Q: What does LAK give for KCuZrS3 (Cmcm) (remark: doubtful: it includes the strain energy of another functional's geometry)?
A: The enthalpy of formation is -1.53 eV/atom.

Task: estimate the r²SCAN result for ScGe2SbSe5 (P3m1, trigonal) (remark: doubtful: it includes the strain energy of another functional's geometry).
Answer: enthalpy of formation -0.67 eV/atom

Q: What does r²SCAN give for Pb2ZrFeO6 (Fm-3m, cubic) (remark: doubtful: it includes the strain energy of another functional's geometry)?
A: The enthalpy of formation is -1.99 eV/atom.

Q: What does r2SCAN+rVV10 give for CdAl2SnO6 (P-3m1, trigonal) (remark: doubtful: it includes the strain energy of another functional's geometry)?
A: The enthalpy of formation is -2.34 eV/atom.

Q: What does DFT-LDA give for Hg3SSe2 (Imm2)?
A: The enthalpy of formation is -0.22 eV/atom.

Task: estimate the DFT-LDA result for LiPC2O6 (R32, rhombohedral) (remark: doubtful: it includes the strain energy of another functional's geometry).
Answer: enthalpy of formation -1.51 eV/atom

Task: estimate the GGA-PBEsol result for TaSiC2 (P63mc).
Answer: enthalpy of formation 0.09 eV/atom

Task: estimate the GGA-PBEsol result for HfWCSi (R3m, rhombohedral).
Answer: enthalpy of formation -0.36 eV/atom